According to r2SCAN on HSE06 geometries, a Ba-on-Hf substitution (BaHf) in monoclinic HfO₂ (defect charge -1, electron spin 1/2, point symmetry ~C1) (remark: this charge is never the stable one) has a net spin on all the Ba atoms of 0.02 electrons, a net spin on all the Hf atoms of -0.02 electrons and a net spin on all the O atoms of 1.00 electrons.